{"formula": "Fe1 Nb1 Se3", "sg": "P2_1/m, monoclinic", "xc": "r2SCAN+rVV10", "volume [Å³ per atom]": 22.0}
{"formula": "Cd2 Ge1 Se4", "sg": "I-4, tetragonal", "xc": "HSEsol", "computed band gap [eV]": 1.87}